First-principles data

bixbyite In2O3, (Si_In + Mo_In) complex, charge +2, spin 1, on the In site with 6 O at a mean 2.19 Å and the In site with 6 O at a mean 2.19 Å, about C1 symmetry, nucleus: In with 6 O at 2.12 to 2.33 Å, 3.4 Å from the atom with the most spin
functional: PBEsol on HSE06 geometries
remark: rough, as it's sensitive to the k-mesh; the isotropic part lacks core polarization
isotropic part of the ¹¹⁵In hyperfine interaction: 11.9 MHz
b(¹¹⁵In) (A∥ = a + 2b): 0.57 MHz

hexagonal La2O3 [P-3m1, no. 164], (Hf_La + Al_La) complex, charge -1, C1 symmetry, local vibrational mode: the 2nd highest of 4 found about its light atoms
functional: DFT (r2SCAN)
remark: its lab check passed, but had no case like this
harmonic wavenumber ν̃: 688 1/cm